{"formula": "Pd2In", "sg": "#62", "xc": "PBEsol + Boltzmann transport", "remark": "the same calculation in r2SCAN missed its lab check", "electron mean free path at 295 K, as ρλ over the phonon-limited resistivity (along a) [nm]": 9.34, "electron mean free path at 295 K, as ρλ over the phonon-limited resistivity (along b) [nm]": 10.7, "electron mean free path at 295 K, as ρλ over the phonon-limited resistivity (along c) [nm]": 13.7, "current-weighted electron mean free path at 295 K (along a) [nm]": 11.1, "current-weighted electron mean free path at 295 K (along b) [nm]": 12.5, "current-weighted electron mean free path at 295 K (along c) [nm]": 16.0}